{"compound": "diamond cubic silicon", "space_group": "Fd-3m", "system": "bismuth–vacancy pair, charge +1, spin 1, about Cs symmetry, nucleus: Si with 4 Si at 2.35 to 2.36 Å, 3.82 Å from the atom with the most spin, mean of 4 alike", "method": "DFT-HSE06", "remark": "the ground state is unsure; the isotropic part lacks core polarization", "²⁹Si isotropic hyperfine coupling constant [MHz]": -10.7, "axial spin-dipolar term b of the ²⁹Si A-tensor (A∥ = a_iso + 2b) [MHz]": -2.04}
{"compound": "the reaction SiF3* → SiF2* + F* on Rh(100)", "method": "harmonic transition-state theory on rev-vdW-DF2", "remark": "this method missed its lab check on barriers", "decadic logarithm of the forward rate coefficient in s⁻¹ at 200 °C": 0.6, "decadic logarithm of the forward rate coefficient in s⁻¹ at 300 °C": 2.7, "decadic logarithm of the forward rate coefficient in s⁻¹ at 400 °C": 4.2, "log10 of the reverse rate constant in s⁻¹ at 300 °C, per site at unit coverages": 8.6}
{"compound": "cubic boron arsenide", "system": "zinc substitutional on boron, ground-state configuration in each charge state", "method": "DFT-r2SCAN", "remark": "not checked against measurements", "V_rel (q = -1, EF = VBM) [Å^3]": 14.2, "relaxation volume in charge state -1 with the Fermi level at the conduction band minimum [Å^3]": 15.3, "linear strain dependence of the formation energy under in-plane biaxial tension on (001), defect charge -1, Fermi level pinned at the valence band edge [meV/%]": -192, "formation energy change per unit tensile strain under [110] uniaxial stress, q = -1, EF at the valence band maximum [meV/%]": -94}
{"compound": "α-cristobalite SiO2(101) slab with 4.9 single Si–OH groups per square nanometer of surface", "system": "reaction O-AlMeCl* + H → O-AlCl(CH2)* + H2 (hydrogen abstraction by a radical; following O-H* + AlMe2Cl → O-AlMeCl* + CH4; the grafted Al is bonded to one O and one OH of the surface), cell area 1.63 nm²", "method": "r²SCAN+rVV10", "remark": "no other adsorption site was searched", "zero-point correction to the adsorption energy of the unreacted molecule [eV]": 0.04}
{"compound": "monoclinic zirconia", "space_group": "P2_1/c", "system": "complex formed by an yttrium substitutional on zirconium and a magnesium substitutional on zirconium, charge 0, spin 1/2, about C1 symmetry, nucleus: Mg with 6 O at 1.98 to 2.30 Å, part of the defect, 2.3 Å from the atom with the most spin", "method": "DFT-HSE06", "remark": "the isotropic part lacks core polarization", "isotropic hyperfine constant a(²⁵Mg) [MHz]": 0.53, "²⁵Mg axial hyperfine parameter b (A∥ = a + 2b) [MHz]": -0.28}
{"compound": "alpha-alumina", "system": "complex formed by an oxygen vacancy and a carbon substitutional on oxygen, μ_tot(q = 0) = 0 μB, μ_tot(q = -1) = 1 μB", "method": "DD-r²SCAN", "(0/-) thermodynamic transition level above the valence band edge [eV]": 6.06, "(0/-) thermodynamic transition level below the conduction band edge [eV]": 4.09}
{"compound": "[Rh(H2O)6]³⁺(aq) + C3H4N2(aq) ⇌ [Rh(C3H4N2)(H2O)5]³⁺(aq) + H2O", "system": "ligand, in any protonation state: pyrazole", "method": "r²SCAN-D4/SMD//B3LYP-D4 with no outer waters", "remark": "the same calculation in ωB97M-V/SMD missed its lab check; the method's mean absolute error on like measurements is 10.1 log units", "log10 of the complex formation constant at 25 °C": 9.9}
{"compound": "hexagonal IrAl3", "space_group": "P6_3/mmc", "system": "cleavage along the (0001) plane, Na3As prototype, cleavage between planes spaced 1.24 Å, both surfaces ending in Al", "method": "RPBE on rescaled r²SCAN geometries", "remark": "not checked against measurements; may depend on the slab's thickness", "relaxed work of separation W_sep in the 1×1 surface cell (both surfaces combined) [J/m^2]": 2.53}